Computed values

Q: What does AMSET without the carriers' screening of phonons (r2SCAN's bands fitted to HSE06's, with spin-orbit coupling) give for Al2Cu2TeS3 (space group C2, monoclinic)?
A: The μe (AMSET, 900 K) is 55 cm²/Vs, the (S²σ)_max (n-type, T = 900 K, AMSET) is 11.2 μW/(cm K²), the thermoelectric power from AMSET for 10¹⁹ electrons/cm³ at 900 K is -298 uV/K, the peak n-type ZT at 900 K with an assumed lattice thermal conductivity is 0.58, the electron mobility μe at 900 K along the second-highest-mobility axis (AMSET) is 56 cm²/Vs and the Fröhlich scattering rate for electrons in the pristine material at 900 K is 91.5 per ps.

Q: What does AMSET without the carriers' screening of phonons (r2SCAN's bands fitted to HSE06's, with spin-orbit coupling) give for La2BaO4 (space group Fd-3m, cubic)?
A: The μe (AMSET, 900 K) is 5 cm²/Vs, the (S²σ)_max (n-type, T = 900 K, AMSET) is 4.4 μW/(cm K²), the thermoelectric power from AMSET for 10¹⁹ electrons/cm³ at 900 K is -356 uV/K, the peak n-type ZT at 900 K with an assumed lattice thermal conductivity is 0.21, the electron mobility μe at 900 K along the second-highest-mobility axis (AMSET) is 5 cm²/Vs and the Fröhlich scattering rate for electrons in the pristine material at 900 K is 648.2 per ps.

Q: What does AMSET without the carriers' screening of phonons (r2SCAN's bands fitted to HSE06's, with spin-orbit coupling) give for SnHgRb2Se4 (space group I-42m, tetragonal)?
A: The μe (AMSET, 900 K) is 10 cm²/Vs, the (S²σ)_max (n-type, T = 900 K, AMSET) is 7.4 μW/(cm K²), the thermoelectric power from AMSET for 10¹⁹ electrons/cm³ at 900 K is -413 uV/K, the peak n-type ZT at 900 K with an assumed lattice thermal conductivity is 0.53, the electron mobility μe at 900 K along the second-highest-mobility axis (AMSET) is 7 cm²/Vs and the Fröhlich scattering rate for electrons in the pristine material at 900 K is 362.2 per ps.

Q: What does AMSET without the carriers' screening of phonons (r2SCAN's bands fitted to HSE06's, with spin-orbit coupling) give for Cd4ZnSe5 (space group I-4) (temperature: 900, bands: hse06, carriers: electrons, doping: 19)?
A: The μe (AMSET, 900 K) is 97 cm²/Vs, the electron mobility μe at 900 K along the second-highest-mobility axis (AMSET) is 96 cm²/Vs, the Fröhlich scattering fraction for electrons in the impurity-free crystal at 900 K is 96 %, the Fröhlich scattering rate for electrons in the pristine material at 900 K is 122.4 per ps, the electron drift mobility μ computed using AMSET at a carrier density of 10¹⁹ cm⁻³ and 900 K is 80 cm²/Vs and the electrical conductivity at an electron concentration of 10¹⁹ cm⁻³ and 900 K (AMSET) is 129 S/cm.

Q: What does AMSET without the carriers' screening of phonons (r2SCAN's bands fitted to HSE06's, with spin-orbit coupling) give for Al2Ag2TeS3 (space group C2, monoclinic)?
A: The μe (AMSET, 900 K) is 44 cm²/Vs, the (S²σ)_max (n-type, T = 900 K, AMSET) is 5.5 μW/(cm K²), the thermoelectric power from AMSET for 10¹⁹ electrons/cm³ at 900 K is -260 uV/K, the peak n-type ZT at 900 K with an assumed lattice thermal conductivity is 0.37, the electron mobility μe at 900 K along the second-highest-mobility axis (AMSET) is 43 cm²/Vs and the Fröhlich scattering rate for electrons in the pristine material at 900 K is 142.7 per ps.

Task: estimate the AMSET without the carriers' screening of phonons (r2SCAN's bands fitted to HSE06's, with spin-orbit coupling) result for Mg5SeS4 (space group I4/mmm, tetragonal).
Answer: μe (AMSET, 900 K) 12 cm²/Vs, (S²σ)_max (n-type, T = 900 K, AMSET) 7.8 μW/(cm K²), thermoelectric power from AMSET for 10¹⁹ electrons/cm³ at 900 K -381 uV/K, peak n-type ZT at 900 K with an assumed lattice thermal conductivity 0.45, electron mobility μe at 900 K along the second-highest-mobility axis (AMSET) 13 cm²/Vs and Fröhlich scattering rate for electrons in the pristine material at 900 K 385.0 per ps

Q: What does AMSET without the carriers' screening of phonons (r2SCAN's bands fitted to HSE06's, with spin-orbit coupling) give for Cu2ZnGeTeS3 (space group P1) (temperature: 900, bands: hse06, carriers: electrons, doping: 19)?
A: The μe (AMSET, 900 K) is 44 cm²/Vs, the electron mobility μe at 900 K along the second-highest-mobility axis (AMSET) is 42 cm²/Vs, the Fröhlich scattering fraction for electrons in the impurity-free crystal at 900 K is 82 %, the Fröhlich scattering rate for electrons in the pristine material at 900 K is 73.4 per ps, the electron drift mobility μ computed using AMSET at a carrier density of 10¹⁹ cm⁻³ and 900 K is 35 cm²/Vs and the electrical conductivity at an electron concentration of 10¹⁹ cm⁻³ and 900 K (AMSET) is 55 S/cm.

Q: What does AMSET without the carriers' screening of phonons (r2SCAN's bands fitted to HSE06's, with spin-orbit coupling) give for Cu3Mg2SbO6 (space group R-3c)?
A: The μe (AMSET, 900 K) is 12 cm²/Vs, the (S²σ)_max (n-type, T = 900 K, AMSET) is 4.7 μW/(cm K²), the thermoelectric power from AMSET for 10¹⁹ electrons/cm³ at 900 K is -362 uV/K, the peak n-type ZT at 900 K with an assumed lattice thermal conductivity is 0.33, the electron mobility μe at 900 K along the second-highest-mobility axis (AMSET) is 10 cm²/Vs and the Fröhlich scattering rate for electrons in the pristine material at 900 K is 214.5 per ps.